First-principles data

Q: What does PBE+D3(BJ) give for ordered Mo0.75W0.25S2 (space group Imm2) (biaxially strained by +0.5% in the (010) plane)?
A: The volume is 17.4 Å³ per atom.